Calculated properties

| compound | case | method | remark | result |
|---|---|---|---|---|
| P6/mmm MgB2(10-10) on I-42d AgInS2(101) | - | r2SCAN+rVV10 | - | shortest film–substrate distance 2.28 Å; dipole potential step across the interface -0.82 eV |
| monoclinic HgCdO₂(010) covered by hexagonal Si₃N₄(11-20) | - | r2SCAN+rVV10 | - | ideal work of separation 2.93 J/m²; shortest film–substrate distance 1.59 Å; dipole potential step across the interface 1.92 eV |
| hexagonal NiSb(0001) covered by cubic FeCo(110) | - | r2SCAN+rVV10 | - | shortest film–substrate distance 2.37 Å; work function difference (FeCo minus NiSb) 0.62 eV |
| orthorhombic CaZrO₃(100)/tetragonal InGaSb₂(100) [zincblende (110)] heterostructure | - | r2SCAN+rVV10 with HSE06 band edges | - | valence band step from InGaSb₂ to CaZrO₃ -3.79 eV; conduction band step from InGaSb₂ to CaZrO₃ 1.73 eV |
| Fm-3m TaN(100) on Fd-3m Si(100) | - | r2SCAN+rVV10 | this method failed a lab check: work of separation | ideal work of separation 2.12 J/m² |
| I4/mmm MoSi2(001) on P-4m2 InGaSb2(001) [zincblende (100)] | - | r2SCAN+rVV10 | - | shortest film–substrate distance 2.58 Å; dipole potential step across the interface 0.18 eV |
| a-Ga₀.₇Ta₀.₃O₁.₈/GaN interface | - | r2SCAN with hybrid band edges | a learned potential made the glass | ΔEv (barrier for holes) 1.215 eV |
| Ga in place of Si at the interface of ScSi(010) on Si(001) | 0.42×10¹⁴ per cm² | r2SCAN | the Fermi level reaches a band edge; an idealized interface; this method failed its lab check | n-type SBH modulation by the interfacial dopant, relative to the undoped contact 0.00 eV |
| cubic HfO₂(110) covered by tetragonal TaO₂(100) | - | r2SCAN+rVV10 | - | shortest film–substrate distance 1.89 Å; dipole potential step across the interface 2.56 eV |
| ZrIr₂ contact on InGaP₂(110) | - | r2SCAN | - | interfacial energy per unit area (γ_int) 0.43 J/m² |
| Co(0001) on YPO4(100) (zircon structure) | - | r2SCAN+rVV10 | - | equilibrium interface separation deq 1.98 Å |
| SrSnO3/K0.5Na0.5NbO3 on Ba0.5Pb0.5Hf0.25Ti0.75O3(001) | - | a dielectric-dependent hybrid + spin-orbit coupling | this method failed a lab check: barrier for electrons | conduction band step from SrSnO₃ to K₀.₅Na₀.₅NbO₃ -0.791 eV |
| YSi contact on Si(100), with Al segregated at the interface | - | r2SCAN with HSE06 band edges | this method failed its lab check | Schottky barrier Φn 0.39 eV; Schottky barrier Φp 0.73 eV |
| P-3m1 Hf2N2S(0001) on Fm-3m PbS(100) | - | r2SCAN+rVV10 | - | ideal work of separation 0.62 J/m²; shortest film–substrate distance 2.55 Å; dipole potential step across the interface 1.04 eV |
| trigonal La₂O₃(0001) covered by trigonal Se(10-10) | - | r2SCAN+rVV10 | - | ideal work of separation 0.38 J/m²; shortest film–substrate distance 2.72 Å; dipole potential step across the interface 0.09 eV |
| ZrRuSi contact on Si(100) | - | r2SCAN | - | interfacial energy per unit area (γ_int) 1.00 J/m² |